Calculated properties

Task: estimate the DFT (LDA) result for Cs6YSc2As3Se3 (P-62m) (remark: doubtful: it includes the strain energy of another functional's geometry).
Answer: energy of mixing from Cs2YAsSe and Cs2ScAsSe in the P-6m2 structure -2.851 meV/atom

Q: What does DFT-PBEsol give for Cs6Y2ScAs3Se3 (P-62m)?
A: The energy of mixing from Cs2YAsSe and Cs2ScAsSe in the P-6m2 structure is -2.050 meV/atom.